{"formula": "SnZn2SiP4", "sg": "I-4", "xc": "r²SCAN+rVV10", "cell volume per atom [Å³/atom]": 20.5}